Computed values

* ordered Ta₀.₅Nb₀.₅Co₂ (P-3m1): MACE-MPA-0 (machine-learned potential) formation energy from the elements -0.2 eV/atom
* CsRbSnI₂Br₄ (I-4m2): PBEsol formation energy from the elements -1.3 eV/atom
* PbGe₃SSe₃ (Pm): PET-OMat-S (machine-learned potential) (remark: doubtful: it includes the strain energy of another functional's geometry) formation energy from the elements -0.3 eV/atom
* In8AlGaSb10 (Cm): r²SCAN formation energy from the elements -0.2 eV/atom
* HfGeSiN₄ (P2₁/m): PBE (remark: doubtful) formation energy from the elements -0.8 eV/atom
* Ta₄Nb₃MoC₆ (Pm): r²SCAN formation energy from the elements -0.6 eV/atom
* AuAg₉In₂ (P4/mmm): SevenNet-l3i5 (machine-learned potential) formation energy from the elements 0.0 eV/atom
* TiNiSi4 (R-3m): PET-OMat-S (machine-learned potential) formation energy from the elements -0.3 eV/atom
* Be₆TeSe₅ (Cm): PET-OMat-S (machine-learned potential) formation energy from the elements -0.7 eV/atom
* CrSi2-type TaGe₂: PBEsol formation energy from the elements -0.3 eV/atom
* MgHf₂O₅ (Cmcm): PBE formation energy from the elements -3.4 eV/atom
* HfMoP2 (Imm2): PET-MAD-S 1.6 (machine-learned potential) formation energy from the elements -1.0 eV/atom